Calculated properties

According to r²SCAN+rVV10, the band of the O-H stretch of hydrogen-bonded OH bonded to Ga and In (the lower in wavenumber of 2 such; one mode per cell) at the reacting site before the step O-SiH2(NEt2)* + H2O → O-SiH2(OH)* + HNEt2 (earlier: SiH2(NEt2)2 binds at O-H and loses NEt2 as HNEt2) on amorphous InGaZnO4 with 6.9 OH per nm² (1.2 nm² cell) (remark: such values missed their lab check in r2SCAN+rVV10; one small patch, and a learned potential made the glass) has a harmonic normal-mode frequency of 3249 cm^-1 and a harmonic frequency with H replaced by D of 2371 cm^-1.
At the r²SCAN ΔSCF on r²SCAN+rVV10 geometries level, a Cl atom (bonded to Ta, and to Hf of the surface; one of 2 alike) of intact adsorbed TaCl5 on clean m-HfO2(-111) (at a coverage of 0.76/nm²) (remark: its lab check passed, but had no case like this) shows an EB(Cl 2p3/2) (adsorbate-free surface E_vac = 0, calibrated to one experimental line) of 203.98 eV.
At the r²SCAN on HSE06 geometries level, Si on La's site next to interstitial O in hexagonal La2O3 (space group P-3m1) (charge 0, spin 1/2, about C1 symmetry, nucleus: La with 7 O at 2.35 to 2.74 Å, 2.64 Å from the atom with the most spin, mean of 2 alike) (remark: this charge is never the stable one) shows a net spin within the atom's Voronoi cell of -0.003 electrons.
According to ωB97M-V/SMD//B3LYP-D4, the aqueous cleavage of the Si-Si bond of Si(NH2)3-SiH3 (a cluster model of silicon-rich nitride) by F⁻ (3 additional explicit water molecules, 1 M etchant, associative mechanism) (remark: this method missed its lab check) has a ΔG of the reactant complex vs. separated reactants (25 °C) of 36.3 kJ/mol, a ΔG_TS1 relative to the sum of the isolated reactants (Si–F bond making, T = 25 °C) of 59.6 kJ/mol, a Gibbs free energy of the first intermediate (adduct) relative to the separated reactants at 25 °C of 48.7 kJ/mol, a Gibbs energy change from the separated reactants to transition state 2 (Si–Si bond scission) at 25 °C of 53.0 kJ/mol, a ΔG(IM2) relative to isolated reactants (bond cleaved, new group on central atom, T = 25 °C) of 26.7 kJ/mol and a Gibbs free energy of TS3 (H transfer) relative to the separated reactants at 25 °C of 53.4 kJ/mol.
At the PBEsol ΔSCF on r²SCAN+rVV10 geometries level, a surface W atom (bonded to 10 W, and to C of the adsorbate; 0.1 Å above the adsorbate-free surface's top heavy atom; one of 2 alike) beside intact adsorbed CoCp(CO)2 on pristine tungsten (110) substrate (at a coverage of 0.88/nm²) (remark: its lab check passed, but had no case like this; at best metastable, as a reacted form is lower) shows a W 4f7/2 core-level binding energy (CLBE, Fermi-level reference, aligned to one measured peak) of 31.38 eV and a W 4f7/2 chemical shift referenced to the substrate's own W 4f7/2 line of -0.02 eV.
At the r²SCAN+rVV10 level, the reaction 1/2 F2(g) → F(surface) on rearranged bare C54-TiSi2(001) carrying 30.6 adsorbed F per nm² (1.57 nm^2 surface supercell) (remark: not checked against measurements; a rebuilt layer, which a real surface needn't reach) shows a mean reaction energy between zero coverage and this coverage of -4.25 eV and a mean ΔE_rxn from 23.0 nm⁻² up to this coverage of -4.05 eV.
According to HSE06 ΔSCF on r²SCAN+rVV10 geometries, an O atom (bonded to C and Ta; accepting an H bond from O; one of 5 alike) of intact adsorbed Ta(OMe)5 on SiO2(101) (α-cristobalite, single SiOH: 4.9 nm⁻²) (at a coverage of 0.61/nm²) (remark: its lab check passed, but had no case like this) has an EB(O 1s) (adsorbate-free surface E_vac = 0, calibrated to one experimental line) of 536.78 eV and an O 1s chemical shift referenced to the substrate's own O 1s line of -1.17 eV.
According to r²SCAN+rVV10, the removal of one surface atom as RhF3(g) on Rh(111) slab, initially bare, with F surface coverage of 16.1 atoms per square nanometre (0.75 nm^2 surface supercell) (remark: not checked against measurements; a rebuilt layer, which a real surface needn't reach; an upper bound; r2SCAN+rVV10's magnetism here may be an artefact) has a removal energy at the easiest site found, with any ligands taken from the surface of 4.04 eV.
According to ωB97X-D3(BJ), the vapor-phase ligand metathesis of ScBr3 with In(CH3)3 giving Sc(CH3)Br2 and In(CH3)2Br has a reaction entropy ΔSr (298 K, 1 bar) of 14.8 J/(mol K) and a vibrational zero-point term in ΔrH of -2.4 kJ/mol.
At the HISS + transition-state theory with a kT/h prefactor level, an O vacancy near the interface of SiO2 on Si0.5Ge0.5(001) strained to Si (2.0 Å into the amorphous SiO2 from interface 1, total charge +1, reaction: among the atoms of Si-H-Si, a step that breaks Si-H and forms Si-Si and O-H) (remark: one path at one site in one model; a more direct path may be much lower; not checked against measurements) shows a log10(k_forward [s⁻¹]), ZPE included, at 125 °C of -24.2 and a log10(k_forward [s⁻¹]), ZPE included, at 400 °C of -8.8.
According to r²SCAN+rVV10, an antipolar Pbca ZrO2 (100) slab in vacuum (6 cation layers) (-3% biaxially strained bare slab, indexed to a 10.1 × 5.3 × 5.1 Å cell) (remark: not checked against measurements; it may have no barrier to the lower form; only metastable) has a mean M–(μ_2-O) bond distance on the face with the higher vacuum energy level of 2.01 Å, an average net Bader charge of O with 2 cation neighbors at the face with the higher E_vac of -1.27 e, a mean M–(μ_3-O) bond distance on the face with the higher vacuum energy level of 2.09 Å, an average net Bader charge of O with 3 cation neighbors at the face with the higher E_vac of -1.32 e, a mean M–(μ_4-O) bond distance on the face with the higher vacuum energy level of 2.24 Å and an average net Bader charge of O with 4 cation neighbors at the face with the higher E_vac of -1.34 e.
At the collision-limit rate theory on r²SCAN-D4//ωB97X-D3(BJ) level, the gas-phase formation of Ta(OH)4F and HF from Ta(OH)3F2 and H2O by protonolysis (remark: the same calculation in ωB97M-V missed its lab check on rates; no saddle was found, and the real rate may be far lower) shows a base-10 logarithm of an upper limit to the limiting high-pressure rate constant k∞ in cm³ molecule⁻¹ s⁻¹ at 100 °C of -15.9, a base-10 logarithm of an upper limit to the limiting high-pressure rate constant k∞ in cm³ molecule⁻¹ s⁻¹ at 200 °C of -14.6, a base-10 logarithm of an upper limit to the limiting high-pressure rate constant k∞ in cm³ molecule⁻¹ s⁻¹ at 300 °C of -13.8 and a base-10 logarithm of an upper limit to the limiting high-pressure rate constant k∞ in cm³ molecule⁻¹ s⁻¹ at 400 °C of -13.1.
According to DFT-r2SCAN, a Ga atom (bonded to 4 O at 1.81 to 1.88 Å) in amorphous mixed oxide of indium, gallium and zinc in the atomic proportions 3:2:1 (defect-free, melt-quenched sample 3) (remark: such values missed their lab check; a learned potential made the glass; the sign means little, as η is near 1) has a gallium-71 quadrupolar coupling C_Q of -12.2 MHz and an electric-field-gradient (EFG) asymmetry η of 0.97.
According to r²SCAN+rVV10, monoclinic ZrO2, space group P21/c, doped with scandium (12.5% of cation sites) and containing 3.12% compensating oxygen vacancies (in-plane lattice fixed to the polar phase's (001) plane at 0% biaxial strain, most stable orientation of this phase, one Zr28Sc4O62 special quasirandom structure) has a unit-cell angle β of 98.7 degrees, a V per cation of 34.70 Å³ and an in-plane film stress, averaged over the two in-plane directions (tensile > 0) of -1.8 GPa.
At the DFT-r2SCAN level, H interstitial near the amorphous Al2O3/amorphous SiO2 interface (4.3 Å from interface 2 in a-SiO2, bonded to 1 O for q = +1 and to 1 Si for q = -1) (remark: one site in one model; a metastable level in HSE06; its rebonding leaves an atom further out short of a bond; the H stays a proton, with its electrons on the stack's own atoms; its depth differs with its charge; the same calculation in HSE06 missed its lab check) shows an ε(+1/0) − E_VBM, a-Al2O3 of 3.76 eV.
At the DFT-PBEsol level, sphalerite-structure GaN:(Ca,Sn) with 25 at.% Ca and 25 at.% Sn relative to all cations (no applied stress, one SQS realization with cell contents Ga24Ca12Sn12N48) (remark: the same calculation in HSE06 missed its lab check) shows a calculated energy gap (counting any defect levels) of 0.1 eV.